First-principles data

RbKCuP [Pbcm]; r2SCAN+rVV10; bulk modulus: 26 GPa
Ba4Au2Br [R-3m]; r2SCAN+rVV10; bulk modulus: 17 GPa